1. unsupported 6-cation-layer HfO$_2$ (010) slab cleaved from the monoclinic P21/c phase, with 2 × (O replaced by NH) on each face per 26 Å² cell: r2SCAN+rVV10 (remark: not checked against measurements) ECoN in cation layer 1 from the surface (mean of both sides) 5.6, ECoN in cation layer 2 from the surface (mean of both sides) 6.7, ECoN in cation layer 3 from the surface (mean of both sides) 6.7
2. CH$_3$C* → CH$_3$* + C* on the Al-terminated θ-CuAl$_2$ (001) surface: RPBE//rev-vdW-DF2 activation energy from the adsorbed reactant 2.11 eV
3. C$_6$H$_6$(ads) layer on hex-MoSi$_2$(10-11) (Si-term.), 1.07 nm² cell: rev-vdW-DF2 (remark: not checked against measurements; a wider cell binds a lone adsorbate more strongly) ΔE$_{ads}$ per adsorbate (mean, 0.9 nm^-2, negative = exothermic) -0.09 eV
4. bare NiSi (010) substrate (Pnma axes, b < a, c), C atom (in C3H5O; bonded to 3 H and C) of reacted EtCOOH (split into C3H5O (on Ni and Si) and OH (on Si)), coverage 0.89 per nm²: r2SCAN ΔSCF on r2SCAN+rVV10 geometries (remark: its lab check passed, but had no case like this; the thin slab distorts; the surface is metastable, as it has a lower form; other products may be lower) C 1s BE (vs. E$_F$, one-point calibration to experiment) 284.36 eV
5. Al$_2$O$_3$ on In$_{0.5}$Ga$_{0.5}$As(001) (cation-term.), O atom (bonded to 2 Al at 1.72 to 1.74 Å with an angle of 149°; 1.6 Å from the defect's centre; 5.1 Å into the amorphous Al2O3 from the interface) at an O vacancy (charge +2; 4.5 Å into the amorphous Al2O3 from the interface) in a stack: HSE06 ΔSCF (remark: atoms' shifts narrowly missed their lab check; one small model of the interface; the alloy is an ordered stand-in) O 1s core-level shift relative to the same atom in the defect-free structure 0.69 eV
6. Cu in Fm-3m, Cr on Cu's site at the extrinsic stacking fault on (111): RPBE on r2SCAN geometries (remark: not checked against measurements) ΔE$_{seg}$ (site adjacent to the fault plane, nearest position, negative = segregation favored) -0.006 eV
7. Hf$_{0.5}$Zr$_{0.5}$O$_2$ in the polar orthorhombic Pca2_1 structure with Al replacing 6.25% of the cations and O vacancies on 1.56% (compensating) and 3.12% (uncompensated) of the O sites, stress-free, one quasi-random Hf15Zr15Al2O61 cell: DFT (r2SCAN) (remark: not checked against measurements) mean static k value at fixed strain 25.8, one third of the trace of the optical dielectric tensor 5.14, static relative permittivity ε$_r$ along the long axis a at constant strain 21.7, b-axis static k value at fixed strain 27.3, static dielectric constant parallel to the polarization axis c at constant strain 28.3
8. polar orthorhombic (Pca21) ZrO2 with Sc on 6.25% of the cation sites and compensating vacancies on 1.56% of the O sites, (001) film at -3% biaxial strain, one quasi-random Zr30Sc2O63 cell, uniform polarization reversal with oxygen crossing the cation planes, through Pbcm: r2SCAN+rVV10 average anion displacement relative to the cations 0.692 Å, effective charge per anion over the polarisation reversal path -1.92 e
9. amorphous In-Ga-Zn oxide (In:Ga:Zn = 1:1:4), O atom (bonded to 1 In, 1 Ga and 1 Zn; 2.83 Å from the defect) at an O vacancy (charge +2; the missing O was bonded to 1 In and 3 Zn; nearest metals Zn at 2.4 Å, Zn at 2.4 Å, Zn at 2.4 Å, In at 2.6 Å and Zn at 3.1 Å): DFT (r2SCAN) (remark: not checked against measurements; a learned potential made the glass; includes a lasting rearrangement of the glass; without the cell's charged background, about 0.2 eV higher per unit of positive charge; with the core hole its sign may differ) initial-state O 1s core-level shift (CLS) from the mean O binding energy in the defect-free film 0.14 eV, initial-state O 1s core-level shift (CLS) from the same atom's binding energy in the pristine structure 0.31 eV
10. supported Cu_3 cluster on surface-fluorinated α-Al$_2$O$_3$(0001) carrying 15.3 bridge-bonded F atoms/nm², unreacted with the surface: rev-vdW-DF2 (remark: the same calculation in r2SCAN+rVV10 missed its lab check) energy of the heaped or upright form less the flat-lying form -0.10 eV
11. bare TiN(100), reaction MoOF4 → MoOF3* + F* at a full inhibitor layer of acetylacetone (enol) (bound by Hacac → C5H7O2* + ½ H2; 3.4 per nm²), less one molecule per cell,, 1.78 nm² cell, gas at 10 Pa: transition-state theory on optB88-vdW//r2SCAN+rVV10 (remark: not checked against measurements; with estimated vibrations) Arrhenius activation energy of the surface reaction starting from the adsorbed state at 400 °C 0.16 eV, log10(k/s⁻¹) from the adsorbed state at 400 °C 12.0, log k$_b$ (base 10, backward reaction, s⁻¹) at 400 °C -1.1
12. gaseous SnClI2, name: chlorodiiodotin: B2GP-PLYP-D3(BJ)//ωB97X-D3(BJ) (remark: not checked against measurements; probably a little low, as the bonds to iodine come out too short) EA_v 3.19 eV, VDE (anion) 4.14 eV
13. clean Ru(0001), reaction Hf(MeCp)2Me(OMe) → C14H19HfO* + H* (by C-H scission; Hf(MeCp)2Me(OMe) = methoxo(methyl)bis(methylcyclopentadienyl)hafnium) at a full inhibitor layer of (dimethylamino)trimethylsilane (bound by SiMe3(NMe2) → SiC5H14N* + ½ H2; 1.9 per nm²), less one molecule per cell,, 1.57 nm² cell, gas at 10 Pa: transition-state theory on optB88-vdW//r2SCAN+rVV10 (remark: not checked against measurements; an unconfirmed saddle; other bonds change too; the inhibitors move aside, over an unknown barrier; with estimated vibrations) log10(k/s⁻¹) from the adsorbed state at 250 °C 11.9, log k$_b$ (base 10, backward reaction, s⁻¹) at 250 °C 2.4, log10 of the fraction of impinging molecules that react at 250 °C 0.0
14. Li$_5$In$_4$ in P-3m1, r2SCAN structure: r2SCAN + spin-orbit coupling areal ballistic conductance for transport normal to the (0001) plane 0.307 ×10¹⁵ S/m², areal ballistic conductance for transport normal to the (10-10) plane 0.307 ×10¹⁵ S/m², areal ballistic conductance for transport normal to the (11-20) plane 0.309 ×10¹⁵ S/m², areal ballistic conductance for transport normal to the (10-11) plane 0.299 ×10¹⁵ S/m²
15. organosilicate glass (SiCOH) with CH2 as a quarter of its bridges (modelled as Si32C16O48H32), reaction Si-C + NH3 → Si-NH2 + H-C of one molecule with one Si-C bond, at one 1.86 Å bond picked for a low transition state, with the attacked Si bonded to 2 O and 2 C, and the leaving C to 2 H and 2 Si at angles of 105°, 106° and 126° to the bond: PBE0-D3(BJ) on r2SCAN+rVV10 geometries (remark: the same calculation in r2SCAN+rVV10 missed its lab check on reaction energies; the glass is a bond-switching model) reaction energy relative to the gas-phase molecule and the pristine glass (negative = exothermic) -0.37 eV
16. underdense amorphous InGaZnO$_4$ of density 5.24 g/cm³, Ga atom (neighbours O at 1.84, 1.85, 1.90 and 1.91 Å; nearest metal Zn at 3.07 Å; 2.88 Å from the defect) at interstitial H (charge +1; as a hydroxyl; nearest metals In at 2.4 Å, In at 2.6 Å, Ga at 2.9 Å, Ga at 3.0 Å and Zn at 3.2 Å): DFT (r2SCAN) (remark: such values missed their lab check; a learned potential made the glass) C_Q (e²qQ/h) of ⁷¹Ga 28.4 MHz, asymmetry parameter of the nuclear quadrupole interaction 0.26
17. [Y(HO$_2$)$_3$(H$_2$O)$_3$] in water, roughly capped square antiprismatic, singlet, ligand bound by 3 O and 3 OH, protonated at coordinated O ×3; ligand, in any protonation state: peroxide: B3LYP-D4/C-PCM with no outer waters shortest bond length d(Y–O) between the Y centre and the ligand 2.254 Å, longest bond length from Y to the ligand's O 2.271 Å, shortest bond length from Y to the ligand's OH 2.447 Å, longest bond length from Y to the ligand's OH 2.477 Å, length of the shortest Y–OH₂ bond 2.429 Å, maximum Y–O(water) bond length 2.463 Å
18. gas-phase reaction GaHFCl⁻ → GaHF + Cl⁻: ωB97M-V//ωB97X-D3(BJ) (remark: not checked against measurements) D(0 K) 1.87 eV
19. Sn_3 on clean Ta-terminated θ-TaN(0001), lowest flat-lying form: DFT (PBEsol) minimum Sn–Sn distance within the cluster 3.12 Å, nearest-neighbour distance to surface Ta 2.89 Å, sum of the Bader charges of the cluster atoms -0.56 e, cluster net spin magnetic moment from Hirshfeld analysis 0.0 μ_B, cluster adhesion energy referenced to the unrelaxed gas-phase cluster in its supported shape (positive means bound) 9.39 eV
20. non-crystalline In–Ga–Zn oxide with [In]:[Ga]:[Zn] = 1:2:1, O atom (bonded to 1 In, 1 Ga and 2 Zn; 3.09 Å from the defect) at interstitial H (charge -1; as H on metal; nearest metals Ga at 1.6 Å, Zn at 2.1 Å, Ga at 2.7 Å, Ga at 3.1 Å and Ga at 3.2 Å): DFT (r2SCAN) (remark: not checked against measurements; a learned potential made the glass; usually not the lowest form at this charge; includes a lasting rearrangement of the glass; without the cell's charged background, about 0.2 eV higher per unit of positive charge; with the core hole its sign may differ) initial-state O 1s core-level shift (CLS) from the mean O binding energy in the defect-free film 0.10 eV, initial-state O 1s core-level shift (CLS) from the same atom's binding energy in the pristine structure -0.01 eV
21. S-adsorbed Al(111) (θ = 7.3 S/nm², initially adsorbate-free surface), 0.83 nm² cell: rev-vdW-DF2//r2SCAN+rVV10 (remark: a rebuilt layer, which a real surface needn't reach; r2SCAN+rVV10 missed its lab check on level shifts) work function (WF) 5.00 eV, ΔWF vs. unmodified surface 0.76 eV
22. bare, unpassivated (100) TiC: r2SCAN ΔSCF on r2SCAN+rVV10 geometries (remark: its lab check passed, but had no case like this) Fermi-referenced C 1s binding energy of the interior line in the bulk, calibrated using one measured line 281.57 eV
23. loss of one H atom from adsorbed SiH$_2$ to the Mo(321) surface, leaving SiH* and H*: rev-vdW-DF2 (remark: this method missed its lab check; the saddle is mainly another motion than the bond's breaking) activation energy from the adsorbed reactant 0.18 eV
24. •N=Si2 center near the interface of Si$_4$O$_5$N$_2$ on Si(001), 3.7 Å into the amorphous Si4O5N2 from interface 2, total charge 0, reaction: N-H → bare N + H on a nearby anion: DFT (r2SCAN) (remark: one path at one site in one model; not checked against measurements) forward energy barrier 2.95 eV, reverse barrier 0.37 eV, total-energy change from initial to final state 2.57 eV
25. clean NiAl(110) with adsorbed WCl$_6$, coverage 1.08 per nm², reacted: split into WCl4 (on Al and Ni) and 2 × Cl (on Al and Ni), 2 W-Cl bonds opened: vdW-DF2 (remark: the same calculation in r2SCAN+rVV10 missed its lab check; other products may be lower) reactive adsorption energy from the gas (negative if exothermic) -2.23 eV
26. isolated neutral Os–Pt atom pair, lowest electronic state found, head-on collision, by centre-of-mass energy: scalar-relativistic MP2 (remark: not checked against measurements; lacks spin-orbit coupling, which matters here) internuclear separation at closest approach for E = 30 eV 1.454 Å, internuclear separation at closest approach for E = 100 eV 1.228 Å, internuclear separation at closest approach for E = 300 eV 1.008 Å
27. SiH$_3$N(CH$_3$)$_2$(a) → N(CH$_3$)$_2$(a) + SiH$_3$(a) at the Si-terminated CoSi$_2$(111) surface: RPBE//rev-vdW-DF2 (remark: not checked against measurements) surface reaction energy ΔE, each adsorbate in its own cell -0.52 eV
28. gas-phase negative ion formation via e⁻ + GeHI → GeI⁻ + H: CCSD(T)//ωB97X-D3(BJ) (remark: not checked against measurements) minimum energy thermochemically required for the reaction at 0 K 1.22 eV
29. In-Ga-O in the amorphous phase (In:Ga at. ratio 1:5), O atom (bonded to 2 In and 2 Ga; to 1 In and 2 Ga without the defect; 3.86 Å from the defect) at an O vacancy holding one H (charge +1; as H on metal; the missing O was bonded to 3 Ga; nearest metals Ga at 2.0 Å, Ga at 2.2 Å, Ga at 2.7 Å, Ga at 3.0 Å and Ga at 3.3 Å): DFT (r2SCAN) (remark: such values missed their lab check; a learned potential made the glass; includes a lasting rearrangement of the glass; the sign means little, as η is near 1) C_Q(¹⁷O) 1.93 MHz, asymmetry parameter of the nuclear quadrupole interaction 0.96
30. gas-phase dissociation AlEtCl → AlEt + Cl: r2SCAN-D4//ωB97X-D3(BJ) (remark: not checked against measurements) bond cleavage energy at 0 K 4.00 eV
31. bare C54-TiSi2(001), etch step HF(g) → F (on 1 Ti) + H (on 1 Si) (HF breaking its H-F bond), 1.57 nm² cell: r2SCAN+rVV10 (remark: the surface is metastable, as it has a lower form) F-H separation at the saddle point (bond broken in the reaction) 1.12 Å, ω$_{imag}$ at the TS, lower bound on its absolute value 718 1/cm
32. WSi$_2$, (3 2 -1) surface plane, C11b structure, unreconstructed, vicinal to (110), second lowest-energy edge termination in PBEsol at midway chemical potentials, whose least coordinated atom is Si with 5 neighbours, with 1 more Si atom per period than the crystal and its terraces would have: r2SCAN+rVV10 on rescaled PBEsol geometries (remark: not checked against measurements) surface energy per unit area (chemical potentials midway between the pure elements' limits) 2.84 J/m2